Calculated properties

* tetragonal Ni6SnFe (P4/mmm): r2SCAN net magnetization 0.71 μB per atom
* tetragonal AgSc2CSn (P4/mmm): r2SCAN-L ΔE_f -0.37 eV/atom
* monoclinic ZrYBa2O6 (C2/m), biaxially strained by +2.25% in the (010) plane: r2SCAN mean density of states in a window of roughly ±0.2 eV centred on E_F 0.972 states/eV per atom, total energy per atom referenced to zero strain 10.52 meV/atom, mean in-plane stress σ_∥ (positive = tensile) 4.799 GPa
* NaNbS2 (P-6m2): PBEsol elastic modulus C33 151.3 GPa, elastic modulus C44 31.65 GPa, Poisson's ratio (Hill) 0.261, speed of sound (longitudinal, polycrystalline) 5.835 km s⁻¹, shear sound speed (polycrystalline) 3.320 km s⁻¹, θ_D from elastic constants 422.6 K